Calculated properties

gaseous SiH2(NH2)2, name: diaminosilane | r²SCAN-D4//ωB97X-D3(BJ) (remark: not checked against measurements) | vertical ionization energy 9.09 eV | IE_ad 8.64 eV
gaseous CoCp(C2H4)2, name: (cyclopentadienyl)bis(ethylene)cobalt | r²SCAN-D4//ωB97X-D3(BJ) (remark: not checked against measurements) | vertical ionization energy 6.95 eV
gaseous AlCl2(PH3), name: dichloro(phosphine)aluminium | CCSD(T)//ωB97X-D3(BJ) (remark: not checked against measurements) | vertical ionization energy 7.40 eV | IE_ad 6.24 eV | vertical EA 1.07 eV | EA_ad (anion is a loosely bound fragment complex) 1.99 eV | negative-ion vertical detachment energy (ion made up of loosely held fragments) 3.04 eV
gaseous HfMe(NMe2), name: (dimethylamido)(methyl)hafnium | CCSD(T)//ωB97X-D3(BJ) (remark: not checked against measurements; the spin-orbit correction may lower a closed shell slightly too much) | vertical ionization energy 6.47 eV | IE_ad 6.30 eV
gaseous HfCp(NH2)2, name: diamido(cyclopentadienyl)hafnium | r²SCAN-D4//ωB97X-D3(BJ) (remark: not checked against measurements) | vertical ionization energy 5.90 eV | IE_ad 5.59 eV
gaseous CoF2(OH), name: difluoro(hydroxo)cobalt | B2GP-PLYP-D3(BJ)//ωB97X-D3(BJ) (remark: not checked against measurements) | vertical ionization energy 12.24 eV | vertical EA 3.00 eV | adiabatic electron affinity (EA_a) 3.50 eV | anion VDE 4.09 eV
gaseous AgBr, name: silver monobromide | PBE0-D3(BJ)//ωB97X-D3(BJ) (remark: includes a large, rough spin-orbit shift) | vertical ionization energy 9.37 eV
gaseous AlMe2(OH), name: hydroxodimethylaluminium | B2GP-PLYP-D3(BJ)//ωB97X-D3(BJ) (remark: not checked against measurements) | vertical ionization energy 9.93 eV | IE_ad 9.12 eV
gaseous BMe2(NH3), name: amminedimethylboron | r²SCAN-D4//ωB97X-D3(BJ) (remark: not checked against measurements) | vertical ionization energy 5.62 eV | IE_ad 4.70 eV
gaseous CoF(CO)2, name: dicarbonylfluorocobalt | B2GP-PLYP-D3(BJ)//ωB97X-D3(BJ) (remark: not checked against measurements; spin-contaminated) | vertical ionization energy 9.31 eV | IE_ad 8.62 eV | adiabatic electron affinity (EA_a) 1.57 eV | anion VDE 1.67 eV
gaseous WMe4, name: tetramethyltungsten | r²SCAN-D4//ωB97X-D3(BJ) (remark: not checked against measurements) | vertical ionization energy 6.77 eV | IE_ad 6.49 eV | adiabatic electron affinity (EA_a) -0.06 eV | anion VDE 0.56 eV
gaseous SnHF, name: fluorohydridotin | ωB97M-V//ωB97X-D3(BJ) (remark: not checked against measurements) | vertical ionization energy 9.54 eV | IE_ad 9.37 eV | vertical EA 1.03 eV | adiabatic electron affinity (EA_a) 1.13 eV | anion VDE 1.17 eV
gaseous ZnFCl, name: chlorofluorozinc | r²SCAN-D4//ωB97X-D3(BJ) (remark: this method's mean absolute error is over its lab check's limit) | vertical ionization energy 11.75 eV
gaseous MgI2, name: magnesium diiodide | r²SCAN-D4//ωB97X-D3(BJ) (remark: this method's mean absolute error is over its lab check's limit) | vertical ionization energy 9.12 eV
gaseous PH2I, name: iodophosphine | ωB97M-V//ωB97X-D3(BJ) | vertical ionization energy 9.33 eV
gaseous ZnClBr, name: bromochlorozinc | PBE0-D3(BJ)//ωB97X-D3(BJ) | vertical ionization energy 10.79 eV
gaseous HfF4(NCMe), name: (acetonitrile)tetrafluorohafnium | r²SCAN-D4//ωB97X-D3(BJ) (remark: not checked against measurements) | vertical ionization energy 11.98 eV | adiabatic ionization energy (AIE) including structural rearrangement of the cation 10.80 eV | adiabatic electron affinity (EA_a) 0.90 eV | anion VDE 2.87 eV
gaseous InH2(OiPr), name: dihydrido(isopropoxo)indium | B2GP-PLYP-D3(BJ)//ωB97X-D3(BJ) (remark: not checked against measurements) | vertical ionization energy 9.42 eV | IE_ad 8.65 eV | vertical EA 0.09 eV | adiabatic electron affinity (EA_a) 0.66 eV | anion VDE 1.52 eV
gaseous InBr3(PMe3), name: tribromo(trimethylphosphine)indium | ωB97M-V//ωB97X-D3(BJ) (remark: not checked against measurements) | vertical ionization energy 9.53 eV | AIE (cation is a loosely bound fragment complex) 8.76 eV | adiabatic electron affinity (EA_a) 1.48 eV | anion VDE 2.68 eV
gaseous RhF(CO)2, name: dicarbonylfluororhodium | CCSD(T)//ωB97X-D3(BJ) (remark: not checked against measurements) | vertical ionization energy 9.77 eV | IE_ad 9.56 eV | vertical EA 1.54 eV | adiabatic electron affinity (EA_a) 2.03 eV | anion VDE 2.54 eV
gaseous SiCl3I, name: trichloroiodosilane | B2GP-PLYP-D3(BJ)//ωB97X-D3(BJ) | vertical ionization energy 10.12 eV | IE_ad 9.73 eV
gaseous BMe(OiPr), name: isopropoxo(methyl)boron | r²SCAN-D4//ωB97X-D3(BJ) (remark: not checked against measurements) | vertical ionization energy 7.28 eV | IE_ad 5.56 eV | adiabatic electron affinity (EA_a) -0.02 eV | anion VDE 0.25 eV
gaseous Sb4, name: tetraantimony | CCSD(T)//ωB97X-D3(BJ) (remark: not checked against measurements) | vertical ionization energy 8.09 eV | IE_ad 7.67 eV | adiabatic electron affinity (EA_a) 0.83 eV | anion VDE 1.32 eV
gaseous YH(vinyl)2, name: hydridodivinylyttrium | r²SCAN-D4//ωB97X-D3(BJ) (remark: not checked against measurements) | vertical ionization energy 8.27 eV | adiabatic ionization energy (AIE) including structural rearrangement of the cation 5.27 eV | vertical EA 0.41 eV | adiabatic electron affinity (EA_a) 0.60 eV | anion VDE 0.75 eV
gaseous Si2Br6, name: hexabromodisilane | PBE0-D3(BJ)//ωB97X-D3(BJ) | vertical ionization energy 9.63 eV | IE_ad 9.17 eV
gaseous WF5(NCO), name: pentafluoro(isocyanato)tungsten | r²SCAN-D4//ωB97X-D3(BJ) (remark: not checked against measurements) | vertical ionization energy 12.08 eV | IE_ad 11.21 eV | vertical EA 2.48 eV | adiabatic electron affinity (EA_a) 2.87 eV | anion VDE 3.30 eV
gaseous Mo(CO)2(NH3), name: amminedicarbonylmolybdenum | ωB97M-V//ωB97X-D3(BJ) (remark: not checked against measurements; a ground state's spin is unsure) | vertical ionization energy 6.51 eV | vertical EA 0.50 eV | adiabatic electron affinity (EA_a) 0.55 eV
gaseous CH, name: methylidyne | r²SCAN-D4//ωB97X-D3(BJ) (remark: not checked against measurements) | vertical ionization energy 10.95 eV | vertical EA 1.51 eV | anion VDE 1.52 eV
gaseous RhCp(CO)(NMe3), name: carbonyl(cyclopentadienyl)(trimethylamine)rhodium | ωB97M-V//ωB97X-D3(BJ) (remark: not checked against measurements) | vertical ionization energy 6.28 eV | IE_ad 6.02 eV | adiabatic electron affinity (EA_a) 0.13 eV | anion VDE 1.27 eV
gaseous LuCl2, name: lutetium dichloride | CCSD(T)//ωB97X-D3(BJ) (remark: not checked against measurements) | vertical ionization energy 7.02 eV | IE_ad 6.96 eV | vertical EA 1.68 eV | adiabatic electron affinity (EA_a) 1.82 eV | anion VDE 1.87 eV
gaseous HfS2, name: hafnium disulfide | PBE0-D3(BJ)//ωB97X-D3(BJ) (remark: not checked against measurements) | vertical ionization energy 8.41 eV | IE_ad 8.08 eV | vertical EA 2.43 eV | adiabatic electron affinity (EA_a) 2.49 eV | anion VDE 2.68 eV
gaseous AuCl(PMe3), name: chloro(trimethylphosphine)gold | B2GP-PLYP-D3(BJ)//ωB97X-D3(BJ) (remark: not checked against measurements) | vertical ionization energy 9.04 eV | IE_ad 8.86 eV